At the r2SCAN+rVV10 level, Y(0001) on SnO2(100) (rutile structure) (remark: the interface didn't stay intact) shows a vertical distance across the interface of -0.80 Å.
According to r2SCAN+rVV10 with HSE06 band edges, Ca2ZnN2 (110)/AlN (10-10) has a valence band offset E_v(Ca2ZnN2) − E_v(AlN) of 0.46 eV and a conduction band offset E_c(Ca2ZnN2) − E_c(AlN) of -3.58 eV.
According to HSE06 with spin–orbit coupling, the junction between Cd0.125Mg0.875Te and CdTe, (001) orientation, at the in-plane lattice constant of CdTe has a conduction band offset E_c(CdTe) − E_c(Cd0.125Mg0.875Te) of -0.810 eV, a valence band offset E_v(Cd0.125Mg0.875Te) − E_v(CdTe) of -0.563 eV, a calculated E_g(Cd0.125Mg0.875Te) of 2.640 eV and a calculated E_g(CdTe) of 1.266 eV.
According to r2SCAN+rVV10, BaMoO3 (100)/Sc2Si2O7 (110) (remark: this method failed a lab check: work of separation) has a work of interfacial separation of 1.12 J/m².
At the r2SCAN+rVV10 with HSE06 band edges level, the Ti2AlN (0001)/Dy2O3 (110) interface (remark: this method failed a lab check: a barrier's change between two metals on one substrate; 4f levels left out) shows an n-type Schottky barrier of 1.07 eV and a p-type Schottky barrier of 4.42 eV.
At the r2SCAN+rVV10 level, P63mc BeO(11-20) on Fm-3m Ag(100) (remark: this method missed its lab check) shows a film electronic permittivity (out-of-plane) of 2.95.
According to r2SCAN with hybrid band edges, amorphous Ho0.7Al0.3O1.5 on GaN (remark: a learned potential made the glass; 4f levels left out) has a valence band offset E_v(GaN) − E_v(Ho0.7Al0.3O1.5) of 1.341 eV.
At the r2SCAN+rVV10 level, Pt (111)/Nb2AlC (0001) shows a work of interfacial separation of 6.01 J/m², a shortest film–substrate distance of 2.53 Å and a contact potential difference of 1.03 eV.
According to r²SCAN, tellurium replacing silicon at the sevenfold interface between CoSi2(001) and Si(001) (sheet concentration of 1.69×10¹⁴ atoms/cm²) (remark: the contact is strongly strained; a lone dopant may differ; an idealized interface; this method failed its lab check) has an E(Si site, interior of Si) − E(main interface site) of 1.08 eV, an energy at the substitutional site in the seventh Si atomic layer relative to the main interface site of 1.04 eV, an E_rel (substitutional, Si atomic layer 3, main interface site = 0) of 0.38 eV, an E_rel (substitutional, Si atomic layer 2, main interface site = 0) of 0.46 eV, an energy change on moving the impurity from the main interface site to a substitutional site in the first silicon atomic layer of 0.26 eV and a site energy when replacing silicon in the second atomic layer of CoSi2, with the main interface site taken as zero of 0.00 eV.
At the r2SCAN with hybrid band edges level, amorphous Ta0.8Dy0.2O2.3 on 4H-SiC (remark: a learned potential made the glass; 4f levels left out) shows a valence band offset E_v(4H-SiC) − E_v(Ta0.8Dy0.2O2.3) of 2.277 eV.
According to HSE06, Sb in place of Si at the interface of NiSi2(110) on Si(110) (1.59×10¹⁴ per cm²) (remark: a nearly equal site gives another shift; an idealized interface; the same calculation in r2SCAN failed its lab check) has a segregation energy from bulk Si of -0.65 eV, an interface segregation energy with respect to a bulk-like site in NiSi2 of -1.21 eV, a transfer energy from bulk Si to bulk NiSi2 of 0.56 eV and a dopant-induced shift of the electron Schottky barrier of -0.14 eV.
Experimentally, In on C (diamond) has a Schottky barrier for holes of 0.81 eV ((001) face, hydrogen-terminated surface, I-V). According to r2SCAN with HSE06 band edges, the interface between In and diamond (111) (remark: this method failed its lab check) has an n-type Schottky barrier of 4.06 eV and a p-type Schottky barrier of 1.23 eV.
At the r²SCAN level, Al-doped TiSi(111)/Si(001) interface (Al on Si site) (sheet concentration of 1.12×10¹⁴ atoms/cm²) (remark: the reference site may not be converged; an idealized interface; this method failed its lab check) shows a segregation energy from bulk Si of -1.20 eV, an interface segregation energy with respect to a bulk-like site in TiSi of -1.06 eV and a transfer energy from bulk Si to bulk TiSi of -0.14 eV.
According to r2SCAN+rVV10, TiAl3 (101)/Nb4O5 (100) has a work of interfacial separation of 3.64 J/m², a shortest film–substrate distance of 1.84 Å and a contact potential difference of 0.14 eV.
At the r2SCAN+rVV10 with HSE06 band edges level, the LaSe (100)/InGaZnO4 (11-20) interface (remark: this method failed a lab check: a barrier's change between two metals on one substrate) shows an n-type Schottky barrier of -0.46 eV and a p-type Schottky barrier of 3.45 eV.
According to r²SCAN, Cl in Ag has a dγ_SF/dc of -2.168 mJ/m² per at.%, a γ_SF of the pure metal of 18.212 mJ/m² and a misfit volume ΔV of 6.503 Å³.
At the HSE06 with r2SCAN's spin-orbit shift level, the GeH/SnS vdW heterojunction shows a calculated E_g(SnS) of 2.126 eV and a calculated E_g(GeH) of 1.952 eV.
At the r2SCAN+rVV10 with HSE06 band edges level, I41/a HfGeO4(001) on P213 RuSi(100) shows a valence band offset E_v(HfGeO4) − E_v(RuSi) of -4.29 eV and a conduction band offset E_c(HfGeO4) − E_c(RuSi) of 1.25 eV.
According to r2SCAN+rVV10, Fd-3m Ti2C(110) on I4/mmm ZrH2(101) has a work of interfacial separation of 2.93 J/m², a shortest film–substrate distance of 1.85 Å and a contact potential difference of 0.20 eV.
According to r2SCAN+rVV10 with HSE06 band edges, the Co2B (110)/monoclinic ZrO2 (11-1) interface (remark: this method failed a lab check: a barrier's change between two metals on one substrate) has an n-type Schottky barrier of 1.47 eV and a p-type Schottky barrier of 3.73 eV.
At the r2SCAN+rVV10 level, YZn (100)/Fe2B (001) shows a work of interfacial separation of 4.17 J/m², a shortest film–substrate distance of 2.75 Å and a contact potential difference of -2.32 eV.
According to r2SCAN+rVV10, Co2AlSi2 (01-11)/Si3Ge (112) [diamond structure (110)] has a shortest film–substrate distance of 2.35 Å and an interfacial dipole energy of -0.38 eV.
According to r2SCAN+rVV10, Te (10-10)/HfSiO4 (100) has a work of interfacial separation of 0.40 J/m², a shortest film–substrate distance of 3.05 Å and an interfacial dipole energy of -0.89 eV.
At the a dielectric-dependent hybrid with spin–orbit coupling level, the junction between K0.5Ag0.5TaO3 and SrSnO3, (001) orientation, at the in-plane lattice constant of K0.5Ag0.5TaO3 (remark: this method failed a lab check: barrier for electrons) shows a conduction band offset E_c(SrSnO3) − E_c(K0.5Ag0.5TaO3) of 0.150 eV.